We ran rev-vdW-DF2 on the CCHCHC/Rh(100) adsorption system and found that its d$_{min}$(C–Rh), adsorbate C to surface Rh is 2.05 angstrom, its r$_{max}$(C–C), adsorbate-internal bonds is 1.45 angstrom and its length of the C–H bond in the adsorbed state is 1.09 angstrom.